{"formula": "ZnVAlO4", "sg": "Imma", "case": "neutral V-on-Al antisite, 28-atom cell", "xc": "r2SCAN", "N(E) within ~0.4 eV of E_F [states/eV per atom]": 0.149, "spin polarization around the Fermi energy [%]": 99.99, "M_tot per cell [μB]": 10, "largest local magnetic moment (spin contribution) [μB]": 1.635}
{"formula": "HfVS₄", "sg": "P3̄m1, trigonal", "case": "neutral vanadium antisite on the hafnium site, 36 atoms per supercell", "xc": "HSE06+D3(BJ)", "N(E) within ~0.4 eV of E_F [states/eV per atom]": 0.060, "spin polarization around the Fermi energy [%]": 72.32, "M_tot per cell [μB]": 7, "largest local magnetic moment (spin contribution) [μB]": 1.196}
{"formula": "AsP", "sg": "P3m1, trigonal", "case": "neutral point defect Vac_As, 36 atoms per supercell", "xc": "HSE06+D3(BJ)", "N(E) within ~0.4 eV of E_F [states/eV per atom]": 0.179}
{"formula": "Hf₆Zr₂N", "sg": "Fm3̄m, cubic", "xc": "r²SCAN+SOC", "N(E) within ~0.4 eV of E_F [states/eV per atom]": 0.996}